First-principles data

GeSnO4 in P21/c, (0 0 1)-oriented surface, 10.3 Å film by PBE -> electron affinity 6.10 eV
InGaNAs in R3m, (11-20)-oriented surface, 7.2 Å film by r²SCAN -> electron affinity 4.47 eV
WS2, atomically thin sheet by HSEsol -> electron affinity 3.86 eV
BiSbSTe2 in R3m, atomically thin sheet, 3 layers by r2SCAN+D3(BJ) (remark: doubtful) -> electron affinity 3.97 eV
monoclinic HfO2, (0 0 1)-oriented surface, 7.8 Å film by HSE06@PBE -> electron affinity 2.36 eV [experimental value: HfO2 (phase not stated): electron affinity 2.5 eV]
GaAlN2 in P3m1, (11-20) surface, 4.8 Å film by LDA -> electron affinity 4.15 eV
SrBiO2Cl in Cmcm, (1 0 0)-oriented surface, 11.4 Å film by r²SCAN -> electron affinity 4.06 eV
CdI2, Ga dopant on a Cd site in a sheet, 1 in 12 by rSCAN -> electron affinity 5.23 eV